Computed values

compound; space group; system; theory; remark; effective mass of electrons [m_e]
H₃GaNF₃; #39; (010) plane strained biaxially by +0.75%; GLLB-SC; -; 0.61
GaBN₂; #187; under 2 GPa; TASK; -; 0.65
post-perovskite CaPtO₃; -; shear strain of +2.25% between the [100] and [010] directions; r2SCAN meta-GGA; -; 1.08
RbLiPbF₆; #149; -; r2SCAN meta-GGA; -; 1.17
sodium monouranate (Na₂UO₄); #55; shear strain of +1.5% between the [010] and [100] directions; DFT-LDA; doubtful; 7.99
ordered AlP₀.₂As₀.₆Sb₀.₂; #5; ordered C2 structure with 50% unlike-atom pairs; GGA-PBEsol; -; 0.33
silver dicyanamide (AgC₂N₃); #62; +3% biaxial strain in (001), no Poisson relaxation; r2SCAN meta-GGA; doubtful; 0.69
C₁₆H₆Cl₂N₄; #14; under 6 GPa; r2SCAN+D4; -; 1.55